First-principles data

bare Ta(110), ordered monolayer of the thiol C18H38S (R-SH → RS* + ½ H2, R = octadecyl) | optB88-vdW on rev-vdW-DF2 geometries (remark: this kind of calculation missed its lab check) | most favourable monolayer density in terms of energy per molecule (of 3.72, 4.35 and 5.21): 3.72 molecules/nm²
unmodified platinum (111), ordered monolayer of the phosphonic acid C10H6F17O3P (R-PO(OH)2 → RPO3* + H2, R = 1H,1H,2H,2H-perfluorodecyl) | optB88-vdW on rev-vdW-DF2 geometries (remark: this kind of calculation missed its lab check) | most favourable monolayer density in terms of energy per molecule (of 2.5, 3 and 3.75): 3.75 molecules/nm²
unmodified copper (110), ordered monolayer of the thiol C6H6S (R-SH → RS* + ½ H2, R = phenyl) | r²SCAN+rVV10 on rev-vdW-DF2 geometries (remark: this kind of calculation missed its lab check; without the metal adatoms that real thiolates bind; at one density or more, a ring has leant over, and binds through its carbons) | most favourable monolayer density in terms of energy per molecule (of 3.19, 3.72 and 4.46): 3.19 molecules/nm²
unmodified ruthenium (101̄0), ordered monolayer of the thiol C4H10S (R-SH → RS* + ½ H2, R = butyl) | r²SCAN+rVV10 on rev-vdW-DF2 geometries (remark: this kind of calculation missed its lab check) | grafting density that minimizes the energy per molecule (candidates 3.49 and 4.36): 4.36 molecules/nm²
unmodified rhodium (111), ordered monolayer of the carboxylic acid C7H6O2 (R-COOH → RCOO* + ½ H2, R = phenyl) | r²SCAN+rVV10 on rev-vdW-DF2 geometries (remark: this kind of calculation missed its lab check) | most favourable monolayer density in terms of energy per molecule (of 3.22, 4.02 and 4.6): 4.02 molecules/nm²
bare RuAl(110), ordered monolayer of the phosphonic acid C6H7O3P (R-PO(OH)2 → RPO3* + H2, R = phenyl) | optB88-vdW on rev-vdW-DF2 geometries (remark: this kind of calculation missed its lab check; r2SCAN+rVV10's magnetism here may be an artefact; at one density or more, the molecules pull a cation off the surface, and may etch it) | grafting density that minimizes the energy per molecule (candidates 3.19 and 3.99): 3.19 molecules/nm²
bare TiC(100), ordered monolayer of the amine C12H27N (R-NH2 → RNH2*, R = dodecyl) | BEEF-vdW on rev-vdW-DF2 geometries (remark: this kind of calculation missed its lab check) | most favourable monolayer density in terms of energy per molecule (of 3.57, 4.29 and 5.36): 4.29 molecules/nm²
bare GaN(101̄0) surface, ordered monolayer of the sulfonic acid C18H38O3S (R-SO3H → RSO3* + H*, R = octadecyl, H* on a surface anion) | optB88-vdW on rev-vdW-DF2 geometries (remark: this kind of calculation missed its lab check) | most favourable monolayer density in terms of energy per molecule (of 2.43, 3.04 and 4.06): 3.04 molecules/nm²
bare rutile SnO2(110), ordered monolayer of the phosphonic acid C11H26NO3P (R-PO(OH)2 → RPO3H* + H*, R = 11-aminoundecyl, H* on a surface anion) | optB88-vdW on rev-vdW-DF2 geometries (remark: this kind of calculation missed its lab check; sensitive to the slab's thickness; at one density or more, not every molecule is bonded to the surface; at one density or more, a proton has passed between the heads, so the equation gives their average form; at one density or more, protons moved, so the layer isn't quite the equation's product) | most favourable monolayer density in terms of energy per molecule (of 2.33, 3.11 and 4.66): 2.33 molecules/nm²
bare NiAl(110) surface, ordered monolayer of the carboxylic acid C13H23F3O2 (R-COOH → RCOO* + ½ H2, R = 12,12,12-trifluorododecyl) | optB88-vdW on rev-vdW-DF2 geometries (remark: this kind of calculation missed its lab check) | most favourable monolayer density in terms of energy per molecule (of 2.89, 3.46 and 4.33): 4.33 molecules/nm²
bare Al(111), ordered monolayer of the phosphonic acid C8H19O3P (R-PO(OH)2 → RPO3* + H2, R = octyl) | optB88-vdW on rev-vdW-DF2 geometries (remark: this kind of calculation missed its lab check; at one density or more, the molecules pull a cation off the surface, and may etch it) | most favourable monolayer density in terms of energy per molecule (of 3.63, 4.15 and 4.84): 4.84 molecules/nm²
bare RuO₂(110) surface, ordered monolayer of the phosphonic acid C18H39O3P (R-PO(OH)2 → RPO3H* + H*, R = octadecyl, H* on a surface anion) | r²SCAN+rVV10 on rev-vdW-DF2 geometries (remark: this kind of calculation missed its lab check; r2SCAN+rVV10's magnetism here may be an artefact; at one density or more, not every molecule is bonded to the surface; at one density or more, protons moved, so the layer isn't quite the equation's product; at one density or more, without spin, though the layer may be magnetic; at one density or more, a proton has passed between the heads, so the equation gives their average form) | most favourable monolayer density in terms of energy per molecule (of 2.55, 3.4 and 5.1): 2.55 molecules/nm²